Simulation summary

crystal	system	theory	result
gaseous PH2(vinyl)⁺	doublet, cation of: vinylphosphine	ωB97X-D3(BJ)	P Hirshfeld charge 0.48 e; Hirshfeld net atomic charge of each hydrogen atom bonded only to the central phosphorus atom 0.10 e; Hirshfeld charge on the vinyl group 0.33 e; Hirshfeld spin population on the P atom 0.62; Hirshfeld spin population of each monatomic H ligand on the central P 0.03; Hirshfeld ρ$_{spin}$(vinyl) 0.31
gaseous P(O)H⁻	doublet, anion of: hydridooxophosphorus	ωB97X-D3(BJ)	P Hirshfeld charge -0.34 e; O Hirshfeld charge -0.54 e; H Hirshfeld charge -0.12 e; Hirshfeld spin population on the P atom 0.70; Hirshfeld spin population on the O atom 0.26; Hirshfeld spin population on the H atom 0.04
gaseous PF3	name: phosphorus trifluoride	ωB97X-D3(BJ)	P Hirshfeld charge 0.40 e; Hirshfeld charge on each F atom -0.13 e
gaseous POBr2⁺	singlet, cation of: dibromooxophosphorus	ωB97X-D3(BJ)	P Hirshfeld charge 0.57 e; O Hirshfeld charge -0.19 e; Hirshfeld charge on each Br atom 0.31 e
gaseous PH2Cl⁺	doublet, cation of: chlorophosphine	ωB97X-D3(BJ)	P Hirshfeld charge 0.55 e; Hirshfeld charge on each H atom 0.11 e; Cl Hirshfeld charge 0.22 e; Hirshfeld spin population on the P atom 0.70; Hirshfeld N$_α$ − N$_β$ for each H atom 0.05; Hirshfeld spin population on the Cl atom 0.20
gaseous PHBr2⁺	doublet, cation of: dibromophosphine	ωB97X-D3(BJ)	P Hirshfeld charge 0.40 e; H Hirshfeld charge 0.10 e; Hirshfeld charge on each Br atom 0.25 e; Hirshfeld spin population on the P atom 0.56; Hirshfeld spin population on the H atom 0.06; Hirshfeld N$_α$ − N$_β$ for each Br atom 0.19
gaseous P(NMe2)3⁺	doublet, cation of: tris(dimethylamino)phosphine	ωB97X-D3(BJ)	P Hirshfeld charge 0.42 e; Hirshfeld charge per dimethylamido ligand 0.20 e; Hirshfeld spin population on the P atom 0.44; spin population on each dimethylamido group from Hirshfeld partitioning 0.19
gaseous P(SiH3)2⁺	singlet, rearranged, cation of: bis(silyl)phosphorus	ωB97X-D3(BJ)	P Hirshfeld charge 0.06 e
gaseous P(OEt)3⁺	doublet, cation of: triethoxyphosphine	ωB97X-D3(BJ)	P Hirshfeld charge 0.56 e; Hirshfeld charge on each ethoxo ligand 0.15 e; Hirshfeld spin population on the P atom 0.57; Hirshfeld spin population on each ethoxo ligand 0.14
gaseous PH2⁻	singlet, anion of: phosphorus dihydride	ωB97X-D3(BJ)	P Hirshfeld charge -0.80 e; Hirshfeld charge on each H atom -0.10 e
gaseous P(SiH3)2⁻	singlet, anion of: bis(silyl)phosphorus	ωB97X-D3(BJ)	P Hirshfeld charge -0.50 e; Hirshfeld charge on each silyl ligand -0.25 e
gaseous PHF2⁺	doublet, cation of: difluorophosphine	ωB97X-D3(BJ)	P Hirshfeld charge 0.82 e; H Hirshfeld charge 0.14 e; Hirshfeld charge on each F atom 0.02 e; Hirshfeld spin population on the P atom 0.70; Hirshfeld spin population on the H atom 0.12; Hirshfeld N$_α$ − N$_β$ for each F atom 0.09